Simulation summary

## weberite-type Cd2Sb2O7
DFT (r2SCAN) results
rigidity modulus: 86.8 GPa
Young's modulus of elasticity: 223 GPa
negative ratio of transverse to axial strain: 0.28
mass per unit volume: 7.04 g/cm^3
bulk modulus under hydrostatic loading: 171 GPa
universal anisotropy factor AU: 0.06

## Mg8PdAu2 in #12
DFT (r2SCAN) results
rigidity modulus: 27.3 GPa
Young's modulus of elasticity: 71.4 GPa
negative ratio of transverse to axial strain: 0.31
mass per unit volume: 5.44 g/cm^3
bulk modulus under hydrostatic loading: 60.6 GPa
universal anisotropy factor AU: 0.69

## WCrB in #62
DFT (r2SCAN) results
rigidity modulus: 195 GPa
Young's modulus of elasticity: 490 GPa
negative ratio of transverse to axial strain: 0.26
mass per unit volume: 12.8 g/cm^3
bulk modulus under hydrostatic loading: 336 GPa
universal anisotropy factor AU: 0.21

## AgScF4 in P21/c
DFT (r2SCAN) results
rigidity modulus: 20.3 GPa
Young's modulus of elasticity: 52.9 GPa
negative ratio of transverse to axial strain: 0.30
mass per unit volume: 4.44 g/cm^3
bulk modulus under hydrostatic loading: 36.5 GPa
universal anisotropy factor AU: 3.3

## Mn3NiPt4 in #65
DFT (r2SCAN) results
rigidity modulus: 90.6 GPa
Young's modulus of elasticity: 234 GPa
negative ratio of transverse to axial strain: 0.29
mass per unit volume: 14.6 g/cm^3
bulk modulus under hydrostatic loading: 189 GPa
universal anisotropy factor AU: 0.60

## Ni2TiGa in #194
DFT (r2SCAN) results
rigidity modulus: 67.2 GPa
Young's modulus of elasticity: 179 GPa
negative ratio of transverse to axial strain: 0.33
mass per unit volume: 7.50 g/cm^3
bulk modulus under hydrostatic loading: 176 GPa
universal anisotropy factor AU: 0.64

## ZrVZn4 in F-43m
DFT (r2SCAN) results
rigidity modulus: 70.0 GPa
Young's modulus of elasticity: 175 GPa
negative ratio of transverse to axial strain: 0.25
mass per unit volume: 7.30 g/cm^3
bulk modulus under hydrostatic loading: 116 GPa
universal anisotropy factor AU: 0.00

## amarantite Fe2O(SO4)2·7H2O
r2SCAN+U+rVV10 results
rigidity modulus: 13.9 GPa
Young's modulus of elasticity: 35.2 GPa
negative ratio of transverse to axial strain: 0.27
mass per unit volume: 2.29 g/cm^3
bulk modulus under hydrostatic loading: 23.0 GPa
universal anisotropy factor AU: 1.8
experiment: density = 2.286 g/cm³ (amarantite, single crystal)

## CaMn4Si5O15 in #2
r2SCAN+U results
rigidity modulus: 50.0 GPa
Young's modulus of elasticity: 130 GPa
negative ratio of transverse to axial strain: 0.30
mass per unit volume: 3.60 g/cm^3
bulk modulus under hydrostatic loading: 107 GPa
universal anisotropy factor AU: 0.37
experiment: density = 3.6 g/cm³ (rhodonite, natural mineral)

## Ru2Sb3Te in #6
DFT (r2SCAN) results
rigidity modulus: 78.0 GPa
Young's modulus of elasticity: 191 GPa
negative ratio of transverse to axial strain: 0.23
mass per unit volume: 8.72 g/cm^3
bulk modulus under hydrostatic loading: 112 GPa
universal anisotropy factor AU: 0.70

## Ca6BiO8 in #225
DFT (r2SCAN) results
rigidity modulus: 64.0 GPa
Young's modulus of elasticity: 158 GPa
negative ratio of transverse to axial strain: 0.24
mass per unit volume: 4.29 g/cm^3
bulk modulus under hydrostatic loading: 99.8 GPa
universal anisotropy factor AU: 0.00

## Y2CuTiS5 in #36
DFT (r2SCAN) results
rigidity modulus: 47.1 GPa
Young's modulus of elasticity: 120 GPa
negative ratio of transverse to axial strain: 0.28
mass per unit volume: 4.43 g/cm^3
bulk modulus under hydrostatic loading: 90.1 GPa
universal anisotropy factor AU: 0.11

## CaMnCoSi2 in #119
DFT (r2SCAN) results
rigidity modulus: 70.3 GPa
Young's modulus of elasticity: 166 GPa
negative ratio of transverse to axial strain: 0.18
mass per unit volume: 4.41 g/cm^3
bulk modulus under hydrostatic loading: 86.2 GPa
universal anisotropy factor AU: 0.28

## Ti3Fe2Ru in #123
DFT (r2SCAN) results
rigidity modulus: 99.1 GPa
Young's modulus of elasticity: 247 GPa
negative ratio of transverse to axial strain: 0.24
mass per unit volume: 7.33 g/cm^3
bulk modulus under hydrostatic loading: 160 GPa
universal anisotropy factor AU: 0.29

## MnV3(PO4)4 in #6
r2SCAN+U results
rigidity modulus: 48.3 GPa
Young's modulus of elasticity: 116 GPa
negative ratio of transverse to axial strain: 0.20
mass per unit volume: 3.52 g/cm^3
bulk modulus under hydrostatic loading: 64.7 GPa
universal anisotropy factor AU: 0.50

## YNiRh2B in P4/mmm
DFT (r2SCAN) results
rigidity modulus: 82.4 GPa
Young's modulus of elasticity: 215 GPa
negative ratio of transverse to axial strain: 0.31
mass per unit volume: 8.71 g/cm^3
bulk modulus under hydrostatic loading: 186 GPa
universal anisotropy factor AU: 0.37

## MnFe3Al2 in #65
DFT (r2SCAN) results
rigidity modulus: 67.1 GPa
Young's modulus of elasticity: 172 GPa
negative ratio of transverse to axial strain: 0.28
mass per unit volume: 6.04 g/cm^3
bulk modulus under hydrostatic loading: 130 GPa
universal anisotropy factor AU: 4.0

## Co6OF11 in #38
r2SCAN+U results
rigidity modulus: 32.9 GPa
Young's modulus of elasticity: 90.5 GPa
negative ratio of transverse to axial strain: 0.38
mass per unit volume: 4.66 g/cm^3
bulk modulus under hydrostatic loading: 119 GPa
universal anisotropy factor AU: 7.0

## La2Au3Si in #69
DFT (r2SCAN) results
rigidity modulus: 28.4 GPa
Young's modulus of elasticity: 77.0 GPa
negative ratio of transverse to axial strain: 0.35
mass per unit volume: 10.4 g/cm^3
bulk modulus under hydrostatic loading: 82.8 GPa
universal anisotropy factor AU: 0.37

## Sc3IrGa3Sn2 in #189
DFT (r2SCAN) results
rigidity modulus: 54.3 GPa
Young's modulus of elasticity: 136 GPa
negative ratio of transverse to axial strain: 0.25
mass per unit volume: 7.30 g/cm^3
bulk modulus under hydrostatic loading: 90.3 GPa
universal anisotropy factor AU: 0.24

## Ca3Ta2O8 in #64
DFT (r2SCAN) results
rigidity modulus: 40.9 GPa
Young's modulus of elasticity: 106 GPa
negative ratio of transverse to axial strain: 0.30
mass per unit volume: 5.13 g/cm^3
bulk modulus under hydrostatic loading: 86.4 GPa
universal anisotropy factor AU: 0.27

## Ba4Nb3O10 in #139
DFT (r2SCAN) results
rigidity modulus: 73.5 GPa
Young's modulus of elasticity: 189 GPa
negative ratio of transverse to axial strain: 0.29
mass per unit volume: 6.54 g/cm^3
bulk modulus under hydrostatic loading: 149 GPa
universal anisotropy factor AU: 0.28

## MgCoRuSi in #216
DFT (r2SCAN) results
rigidity modulus: 103 GPa
Young's modulus of elasticity: 257 GPa
negative ratio of transverse to axial strain: 0.25
mass per unit volume: 7.15 g/cm^3
bulk modulus under hydrostatic loading: 171 GPa
universal anisotropy factor AU: 0.01

## MgGa2SiAs4 in #121
DFT (r2SCAN) results
rigidity modulus: 39.2 GPa
Young's modulus of elasticity: 98.9 GPa
negative ratio of transverse to axial strain: 0.26
mass per unit volume: 4.41 g/cm^3
bulk modulus under hydrostatic loading: 68.7 GPa
universal anisotropy factor AU: 0.53